HfO2 (polar orthorhombic, Pca2_1) co-doped with La on 12.5% and Ti on 6.25% of cation sites, with charge-compensating vacancies on 3.12% of the O sublattice, zero stress, single Hf26La4Ti2O62 SQS, single domain, axis 1 ∥ long axis, axis 3 ∥ P (fluorite reference) by hybrid DFT (HSE06) (remark: not checked against measurements; the polar phase is strongly distorted) => elastic constant C11 232 GPa, elastic constant C22 349 GPa, elastic constant C33 332 GPa, elastic constant C23 126 GPa, elastic constant C13 64 GPa, elastic constant C12 109 GPa